{"formula": "tetragonal HfO2:Si (P42/nmc, Si at 6.25% of cations)", "case": "clamped to the polar phase's (111) plane at +3% biaxial strain, in its own lowest orientation, one quasi-random Hf30Si2O64 cell", "xc": "PBEsol", "remark": "the same calculation in r2SCAN+rVV10 missed its lab check; the tetragonal cell is distorted, and is tetragonal only on average", "energy relative to the monoclinic film [meV per formula unit]": -0.1}
{"formula": "tetragonal ZrO2:Si (P42/nmc, Si at 6.25% of cations)", "case": "clamped to the polar phase's (001) plane at 0% biaxial strain, in its own lowest orientation, one quasi-random Zr30Si2O64 cell", "xc": "HSE06 on r2SCAN+rVV10 geometries", "remark": "the same calculation in r2SCAN+rVV10 missed its lab check; the tetragonal cell is distorted, and is tetragonal only on average", "energy relative to the monoclinic film [meV per formula unit]": 5.3}
{"formula": "Pca2₁ HfO2 with 6.25% Ti on the cation sites", "case": "clamped to the polar phase's (001) plane at +3% biaxial strain, in its own lowest orientation, one quasi-random Hf30Ti2O64 cell", "xc": "r2SCAN+rVV10", "remark": "not checked against measurements", "energy relative to the monoclinic film [meV per formula unit]": 83.8}
{"formula": "antipolar orthorhombic (Pbca) ZrO2 with Gd on 6.25% of the cation sites and compensating vacancies on 1.56% of the O sites", "case": "clamped to the polar phase's (111) plane at +3% biaxial strain, in its own lowest orientation, one quasi-random Zr30Gd2O63 cell", "xc": "HSE06 on r2SCAN+rVV10 geometries", "remark": "not checked against measurements", "energy relative to the monoclinic film [meV per formula unit]": 38.1}
{"formula": "antipolar o-Hf0.5Zr0.5O2 (Pbca) with Si substituted at 6.25% of the cation sites", "case": "clamped to the polar phase's (001) plane at +2% biaxial strain, in its own lowest orientation, one quasi-random Hf15Zr15Si2O64 cell", "xc": "r2SCAN+rVV10", "remark": "not checked against measurements", "energy relative to the monoclinic film [meV per formula unit]": 95.4}
{"formula": "Al-substituted Pbca HfO2 (antipolar orthorhombic), Al/(all cations) = 6.25%, compensating O vacancy site fraction = 1.56%", "case": "clamped to the polar phase's (001) plane at +3% biaxial strain, in its own lowest orientation, one quasi-random Hf30Al2O63 cell", "xc": "r2SCAN+rVV10", "remark": "not checked against measurements", "energy relative to the monoclinic film [meV per formula unit]": 101.9}
{"formula": "antipolar orthorhombic (Pbca) ZrO2 with Ge on 6.25% of the cation sites", "case": "clamped to the polar phase's (001) plane at +3% biaxial strain, in its own lowest orientation, one quasi-random Zr30Ge2O64 cell", "xc": "PBEsol", "remark": "not checked against measurements", "energy relative to the monoclinic film [meV per formula unit]": 128.1}
{"formula": "Ga-doped, O-deficient tetragonal Hf0.5Zr0.5O2 (P42/nmc) with Ga on 6.25% of cation sites and compensating vacancies on 1.56% of O sites", "case": "clamped to the polar phase's (111) plane at +3% biaxial strain, in its own lowest orientation, one quasi-random Hf15Zr15Ga2O63 cell", "xc": "r2SCAN", "remark": "the same calculation in r2SCAN+rVV10 missed its lab check; the tetragonal cell is distorted, and is tetragonal only on average", "energy relative to the monoclinic film [meV per formula unit]": 22.2}
{"formula": "antipolar orthorhombic (Pbca) ZrO2 with Y on 6.25% of the cation sites and compensating vacancies on 1.56% of the O sites", "case": "clamped to the polar phase's (111) plane at +3% biaxial strain, in its own lowest orientation, one quasi-random Zr30Y2O63 cell", "xc": "PBEsol", "remark": "not checked against measurements", "energy relative to the monoclinic film [meV per formula unit]": 44.3}
{"formula": "Pca2₁ ZrO2 with 6.25% Al on cation sites, compensated by vacancies on 1.56% of O sites", "case": "clamped to the polar phase's (001) plane at +3% biaxial strain, in its own lowest orientation, one quasi-random Zr30Al2O63 cell", "xc": "LDA", "remark": "not checked against measurements", "energy relative to the monoclinic film [meV per formula unit]": 74.1}
{"formula": "antipolar o-Hf0.5Zr0.5O2 (Pbca) with Ge substituted at 6.25% of the cation sites", "case": "clamped to the polar phase's (111) plane at +3% biaxial strain, in its own lowest orientation, one quasi-random Hf15Zr15Ge2O64 cell", "xc": "r2SCAN", "remark": "not checked against measurements", "energy relative to the monoclinic film [meV per formula unit]": 84.7}
{"formula": "antipolar orthorhombic (Pbca) Hf0.5Zr0.5O2 with Al on 6.25% of the cation sites and compensating vacancies on 1.56% of the O sites", "case": "clamped to the polar phase's (111) plane at +3% biaxial strain, in its own lowest orientation, one quasi-random Hf15Zr15Al2O63 cell", "xc": "LDA", "remark": "not checked against measurements", "energy relative to the monoclinic film [meV per formula unit]": 37.3}